First-principles data

When the Si monovacancy on the Si termination of FeB-type TiSi(100) (bulk-terminated, minimum-surface-energy termination) is calculated with PBEsol (remark: the same calculation in r2SCAN missed its lab check on pure metals' adatoms; its lowest form is 2 × Si vacancy plus Si adatom; uses lower magnetic states in which it wasn't relaxed; this ideal face wouldn't be stable in equilibrium), the migration barrier (across [010]) is 0.99 eV and the saddle-point energy relative to the unreconstructed defect (across [010]) is 0.92 eV.
We ran optB88-vdW//rev-vdW-DF2 on the reaction Ru(EtCp)2* → Ru(cyclo[C(CHCH3)CHCHCHCH])(EtCp)* + H* on Al-terminated RuAl(100) (remark: this method puts whole depositions too far uphill; a bond is so stretched that an adsorbate may be little more than its pieces) and found that its reaction energy (each species adsorbed separately) is -1.05 eV.
When surface-bound Ni(CO)$_2$ on silicon-terminated NiSi$_2$(111) is calculated with RPBE//rev-vdW-DF2 (remark: the same calculation in rev-vdW-DF2 missed its lab check), the formation energy (against Ni(s), CH4(g), H2O(g) and H2(g)) is 3.41 eV.
We ran CCSD(T)//ωB97X-D3(BJ) on the gas-phase ion-pair formation e⁻ + MoO(NMe2) → MoO⁺ + NMe2⁻ + e⁻ (remark: not checked against measurements; some of this molecule's thresholds have a large triples correction; a ground state's spin is unsure) and found that its thermochemical threshold energy at 0 K is 10.64 eV.
We ran BEEF-vdW on rev-vdW-DF2 geometries on an ordered monolayer of the phosphonic acid C12H27O3P (R-PO(OH)2 → RPO3H* + ½ H2, R = dodecyl) on bare Mo(110) (4.77 molecules per nm², 1 per cell) (remark: this kind of calculation missed its lab check; such changes were mostly too negative) and found that its change in work function on coating is -2.59 eV.
When gaseous CF3CHO (name: trifluoroacetaldehyde) is calculated with ωB97M-V//ωB97X-D3(BJ), the C 2p share of the extra electron's orbital in the relaxed anion is 53 %, the O 2p share of the extra electron's orbital in the relaxed anion is 35 %, the F 2p share of the extra electron's orbital in the relaxed anion is 6 %, the share of the extra electron's orbital in the relaxed anion that lies outside the free atoms' occupied shells is 5 % and the root-mean-square radius of the extra electron's orbital in the relaxed anion is 1.5 Å.
When the surface reaction Zn(C$_2$H$_5$)(ads) + H(ads) → Zn(ads) + C$_2$H$_6$(ads) on Rh(111) is calculated with rev-vdW-DF2 (remark: this method missed its lab check; a lower path, on which other bonds change too, may exist), the activation barrier from the separately adsorbed reactants is 1.17 eV.
We ran HSE06 on substitutional N on the O site in amorphous In-Zn-O (In:Zn = 2:1) (at the position of a host O atom formerly bound to In (2.04 Å), In (2.05 Å) and In (2.11 Å)) (remark: a learned potential made the glass; not checked against measurements, and a related check on crystals missed; a single hole may be bound too weakly; one site in one model; includes a lasting rearrangement of the glass) and found that its transition level below conduction band (+1/0) is 0.68 eV and its transition level above valence band (+1/0) is 1.21 eV.
When the dissociation of adsorbed CpH into adsorbed Cp and H on Hf/N-terminated HfN(100) is calculated with RPBE//rev-vdW-DF2 (remark: not checked against measurements; the program warned about an electronic state), the reaction energy (each species adsorbed separately) is -0.65 eV.
We ran rev-vdW-DF2 on CH3N(C)CH2CNCH adsorbed on Ni(111) and found that its net Bader charge on the adsorbate is -0.82 e, its work function change on adsorption (one adsorbate per 0.85 nm²) is -1.25 eV and its highest harmonic wavenumber of the adsorbate is 3045 cm-1.
When Gd/Ta co-doped tetragonal ZrO$_2$ (P42/nmc) with 12.5% Gd and 12.5% Ta on the cation sites (cell and ions relaxed to zero stress, single Zr$_{24}$Gd$_4$Ta$_4$O$_{64}$ SQS cell) is calculated with r²SCAN (remark: not checked against measurements; 4f levels left out), the computed band gap (counting any defect levels) is 4.29 eV.
When Ca/W co-substituted Pca2₁ ZrO$_2$ (Ca on 6.25% of cation sites, W on 6.25% of cation sites) (cell and ions relaxed to zero stress, single Zr$_{28}$Ca$_2$W$_2$O$_{64}$ SQS cell) is calculated with HSE06 (remark: not checked against measurements), the lattice constant a is 5.276 Å, the lattice constant b is 5.065 Å and the lattice constant c is 5.094 Å.